Compound & Symmetry & System & Theory & Result \\
\hline
ordered Ge$_{0.8}$Sn$_{0.2}$ & #160 & - & GFN1-xTB (tight binding) & lowest zone-centre optic mode frequency (negative when imaginary) 28.46 cm^-1 \\
Al$_4$In$_3$P$_4$As$_3$ & #160 & pressure: 4 GPa & HSE06 & lowest zone-centre optic mode frequency (negative when imaginary) 33.65 cm^-1 \\
Ni$_4$Mo & #87 & - & HSE06 & lowest zone-centre optic mode frequency (negative when imaginary) 182.8 cm^-1 \\
cesium hexachloropalladate(IV) & #225 & - & HSE06@PBE & theoretical band-gap energy 2.6 eV \\